Calculations on orthorhombic Cu<sub>2</sub>NiTa (Pmmn, no. 59) with r2SCAN yield a color coordinate L* of 78, a CIE 1976 a* coordinate of -3, a yellowness (b*) of 1 and a chroma in the CIE L*a*b* colour space of 3. Calculations on cubic Al<sub>12</sub>Mg<sub>16</sub>Sc (I-43m, no. 217) with r2SCAN yield a color coordinate L* of 92, a CIE 1976 a* coordinate of 0.00, a yellowness (b*) of 0.00 and a chroma in the CIE L*a*b* colour space of 0.00. With r2SCAN, we obtain for monoclinic Ag<sub>6</sub>PdCa<sub>2</sub> (C2/m, no. 12) a color coordinate L* of 88, a CIE 1976 a* coordinate of -1, a yellowness (b*) of 14 and a chroma in the CIE L*a*b* colour space of 14. Calculations on Y2NiAuAl6 (P4mm) with r2SCAN yield a color coordinate L* of 80, a CIE 1976 a* coordinate of -1, a yellowness (b*) of 2 and a chroma in the CIE L*a*b* colour space of 2. With r2SCAN, we obtain for Pd5PbSb (P4/mmm) a color coordinate L* of 84, a CIE 1976 a* coordinate of 0.00, a yellowness (b*) of 9 and a chroma in the CIE L*a*b* colour space of 9. With r2SCAN+rVV10, we obtain for BaLa4Se5 (C2/m) a color coordinate L* of 52, a CIE 1976 a* coordinate of -7, a yellowness (b*) of 24 and a chroma in the CIE L*a*b* colour space of 25. With r2SCAN+rVV10, we obtain for SrZnSb2 (I4/mmm) a color coordinate L* of 63, a CIE 1976 a* coordinate of 2, a yellowness (b*) of -17 and a chroma in the CIE L*a*b* colour space of 17. With r2SCAN, we obtain for orthorhombic PtPd<sub>2</sub>B (Pmmn, no. 59) a color coordinate L* of 81, a CIE 1976 a* coordinate of 0.00, a yellowness (b*) of 7 and a chroma in the CIE L*a*b* colour space of 7.